First-principles data

At the r2SCAN+rVV10 level, the Cu$_3$Se$_2$O$_6$Cl$_2$ homobilayer (remark: this method failed a lab check: normal stiffness) shows a normal stiffness of 50.8 GPa/nm.
According to r2SCAN+rVV10, bilayer Ca2N (remark: this method failed a lab check: normal stiffness) has a normal stiffness of 115 GPa/nm.